hcp Ru(0001)/fcc Rh(111) interface, the lowest in energy of 3 small samples, listed from the bottom up, strained by up to 0.3%, close-packed rows parallel, with about 25% of the atoms exchanged at random between the two interfacial planes by r2SCAN meta-GGA (remark: the mixing is imposed, and needn't be stable) => shortest Ru-Rh nearest-neighbor distance across the Rh-on-Ru interface 2.63 Å